r²SCAN+rVV10 predicts that the reaction N-H* + HfCl4 → N-HfCl3* + HCl at a full inhibitor layer of HCOOH (bound by HCOOH + NH2* → CHO2* + NH3; 4.3 per nm²), less one molecule per cell, on NH2/NH-terminated amorphous Si3N4 (4.3 NH2/nm², 4.3 NH/nm²) (1.16 nm² cell) (remark: one patch of a glass that a learned potential made; the slab has a lower form) has a reacting Hf-N distance at the transition state of 2.18 Å, a reacting N-H distance at the transition state of 1.49 Å, a reacting Hf-Cl distance at the transition state of 3.94 Å and a reacting H-Cl distance at the transition state of 1.46 Å.
r²SCAN on r²SCAN+rVV10 geometries gives a Zn atom (in C2H5Zn; bonded to C, and to 3 Rh of the surface) of the adsorbed product of the step ZnEt2 → ZnEt* + Et* on clean Rh(111) surface (coverage 1.01 per nm²) (remark: the product may have lower forms) a Bader charge of Zn (ground state) of 0.56 e, a Bader charge of Zn (with the core hole, counting its charge) of 0.89 e and an adsorbate's gain of Bader electrons with the core hole (which overstates the charge transfer) of 0.73.
r²SCAN+rVV10//rev-vdW-DF2 predicts that the reaction SiF2N(CH3)2* → N(CH3)2* + SiF2* on Si-terminated PtSi(011) (axes b < a < c) (remark: not checked against measurements) has a reaction energy (each species adsorbed separately) of 0.31 eV.
r2SCAN predicts that Rh_Ta in a-Ta75Si25 (mean over sites) (remark: not checked against measurements; a learned potential made the glass; sites were chosen for an easy hop of the host's atom) has a binding energy to a neighbouring Ta vacancy (positive if they attract) of 0.06 eV, a barrier to hop into a neighbouring Ta vacancy of 1.05 eV and an activation energy of the vacancy hop relative to Ta's own (barrier difference less binding) of 0.50 eV.
RPBE on rescaled r²SCAN geometries (VASP) gives P replacing Al at the coherent twin interface with (111) twin plane in Al (Fm-3m) (remark: not checked against measurements; a lower structure may be missing) a segregation energy (on the site nearest the fault plane, negative if bound) of -0.052 eV.
r²SCAN+rVV10 gives AlN (wurtzite), Gd content 4.17% of cation sites (stress-free, one quasi-random Al46Gd2N48 cell) (remark: the same calculation in HSE06 missed its lab check; 4f levels left out) a calculated band gap (counting any defect levels) of 4.53 eV.
PBEsol on rescaled r²SCAN geometries gives a freestanding 0.77-nm-thick (100)-oriented thin film of Ir (Fm-3m) (4 atomic layers, with 6.7 Cl atoms/nm² adsorbed in an ordered layer on the top face, 300 K, current along [001]) (remark: not checked against measurements) a ballistic conductance per width of 15.1 G₀/nm, a ballistic conductance per cross-sectional area of 1.53 ×10¹⁵ S/m², a ratio to the bulk's ballistic conductance per area of 0.742, a ratio to the bulk's conductivity (at the same constant relaxation time) of 0.429 and a ratio to the clean film's ballistic conductance (along the same crystal direction) of 0.682.
r²SCAN+rVV10 predicts that single Ti atom on freestanding 1T-TiS2 monolayer with two S vacancies at nearest sites on opposite faces (where it lands) (remark: this method missed its lab check) has a distance from the sheet's mid-plane of 2.07 Å.
HSE06 on r²SCAN geometries gives an O atom (bonded to 1 Ga and 2 Zn; 2.68 Å from the defect) at an O vacancy holding one H (charge -1; as H on metal; the missing O was bonded to 1 Ga and 2 Zn; nearest metals Zn at 1.9 Å, Ga at 2.0 Å, Zn at 2.1 Å, Ga at 2.6 Å and Zn at 2.9 Å) in a-InGaZnO4 (remark: such values missed their lab check; a learned potential made the glass; metals trap two of the electrons, and in HSE06 such forms are almost never as stable as charge +1; includes a lasting rearrangement of the glass) a quadrupole coupling C_Q of ¹⁷O of 5.14 MHz.
optB88-vdW//rev-vdW-DF2 predicts that Ru(CH3C(CH2)CH3)Cl3 adsorbed on Al-terminated RuAl(100) (remark: the same calculation in rev-vdW-DF2 missed its lab check) has a formation energy (against Ru(s), CH4(g), HCl(g) and H2(g)) of -1.89 eV.
PBE0-D3(BJ)//ωB97X-D3(BJ) predicts that gaseous AlH(OH)2 (name: hydridodihydroxoaluminium) (remark: not checked against measurements) has a vertical ionization energy of 11.32 eV.
DD-RSH-CAM predicts that Au_In in ZB InP (remark: a further charge may be stable) has a highest stable charge of 0.00 e and a lowest stable charge of -2 e.
DD-PBE0 on HSE06 geometries gives V_Ge in zinc-blende Si0.5Ge0.5 (F-43m) (an ordered alloy, charge -1, spin 1/2, about Cs symmetry, nucleus: Si with 3 Ge at 2.42 to 2.47 Å, 3.33 Å from the atom with the most spin) (remark: a lower, rearranged state exists; the state is in doubt; the ground state is unsure) a net spin on the atom (in its Voronoi cell) of 0.185 electrons.
LAK on r²SCAN geometries predicts that an O atom (bonded to 3 In and 1 Zn; 2.91 Å from the defect) at interstitial H (charge -1; as H on metal; nearest metals In at 1.8 Å, In at 2.1 Å, Ga at 2.9 Å, In at 3.6 Å and In at 3.7 Å) in amorphous multicomponent oxide with In, Ga and Zn cations in a mole ratio of 10:1:1 (remark: such values missed their lab check; a learned potential made the glass; usually not the lowest form at this charge) has a quadrupole coupling C_Q of ¹⁷O of 1.00 MHz.
HISS gives B_Hf in monoclinic HfO2 (net spin 2 μB at charge +1 and 1 μB at charge 0) (remark: it has rearranged away from the named sites; the same atoms are lower as another defect; such values missed their lab check) an emission width at 0 K (electron capture at charge +1) of 0.56 eV.
PBEsol predicts that the band of the antisymmetric deformation of CH3 bonded to O (2 modes per cell) at the reacting site before the step OMe* + H* → MeOH (earlier: MeOH dissociates at a bond to H) on clean Ru(0001) surface (1.0 nm² cell) (remark: such values missed their lab check in r2SCAN+rVV10) has a harmonic wavenumber (intensity-weighted mean) of 1399 cm-1.
r²SCAN on r²SCAN+rVV10 geometries gives a surface Cu atom (bonded to 9 Cu, and to Cl of the adsorbate; level with the adsorbate-free surface's top heavy atom; one of 3 alike) beside reacted ClF (split into F (on Cu) and Cl (on Cu)) on clean Cu(111) surface (coverage 1.14 per nm²) (remark: other products may be lower) a Bader charge of Cu (ground state) of 0.13 e and a Bader charge of Cu (with the core hole, counting its charge) of 0.63 e.
r²SCAN+rVV10 with PBEsol's Born charges and ε∞ predicts that SrSnO3 perovskite ((001) film at +2% biaxial strain, space group Pnma, pseudocubic axes a ≤ b, single domain at 0 K and fixed strain) (remark: not checked against measurements) has a lowest principal static permittivity of 15.5, a middle principal static permittivity of 16.1 and a highest principal static permittivity of 20.8.
transition-state theory on rev-vdW-DF2//r²SCAN+rVV10 (no better than guessing on published processes) predicts that the initial uptake of MoCl5 after the inhibitor trimethoxy(propyl)silane (100 Pa; a full layer wherever it stays) on a-Si3N4 (4.3 NH2/nm², 4.3 NH/nm²) vs. a-SiO2 (4.1 OH/nm²) (precursor at 10 Pa) (remark: this method missed its lab check on sticking probabilities; first steps on ideal surfaces, not a film's selectivity; one patch of a glass that a learned potential made; the limits are for a further step that takes 1 s or no time; the slab has a lower form; this approach missed its lab check on selectivity; uptake on Si3N4 may be too high; uptake on SiO2 may be too low) has a lower limit of log10 of the uptake rate on Si3N4 over that on SiO2 (550 °C) of 1.5 and a upper limit of log10 of the uptake rate on Si3N4 over that on SiO2 (550 °C) of 2.5.
r²SCAN ΔSCF on r²SCAN+rVV10 geometries gives a C atom (in C6H18N3Si; bonded to 3 H and N; one of 6 alike) of reacted SiH(NMe2)3 (split into C6H18N3Si (on Co) and H (on Co)) on clean Co(0001) surface (coverage 1.19 per nm²) (remark: its lab check passed, but had no case like this; other products may be lower; the hole is probably overscreened in this small cell; a charge-transfer final state, so the main line may lie higher) a core-level C 1s binding energy (from the Fermi level, calibrated to one measured line) of 286.34 eV.
PBEsol gives polar orthorhombic (Pca21) ZrO2 with S on 6.25% of the anion sites (stress-free, Zr32O60S4 cell) (remark: not checked against measurements) a mean optical permittivity of 6.08.
LAK + Boltzmann transport with a constant relaxation time gives yttrium cobalt silicide (YCo2Si2) (I4/mmm) (r2SCAN structure) (remark: the same calculation in r2SCAN missed its lab check on Hall coefficients for a constant mean free path; a component's sign depends on the scattering that is assumed) an ordinary weak-field Hall coefficient at 295 K (negative if electron-like) (field along a) of 4.89 ×10⁻¹⁰ m³/C, an ordinary weak-field Hall coefficient at 295 K (negative if electron-like) (field along c) of 3.19 ×10⁻¹⁰ m³/C and an ordinary weak-field Hall coefficient at 295 K (negative if electron-like) (averaged over directions) of 4.33 ×10⁻¹⁰ m³/C.
r²SCAN+rVV10 predicts that Re_B in h-BN (P6_3/mmc) has a Bader charge of the Re atom (defect charge +2) of 1.99 e, a Bader charge of the Re atom (defect charge +1) of 1.73 e, a Bader charge of the Re atom (defect charge 0) of 1.49 e and a Bader charge of the Re atom (defect charge -1) of 1.25 e.
LAK on r²SCAN geometries gives diamond (Fd-3m) with B_C defects at a concentration of 2.8×10²¹ cm⁻³ (site fraction 1.56%) (periodic array of neutral dopants, at the undoped r2SCAN lattice, no spin-orbit coupling) (remark: the same calculation in HSE06 missed its lab check) a calculated change in the band gap (undoped host with as many holes in jellium) of 0.027 eV, an optical effective mass (undoped host with as many holes in jellium) of 0.514 m_e and a unscreened plasma energy (undoped host with as many holes in jellium) of 2.73 eV.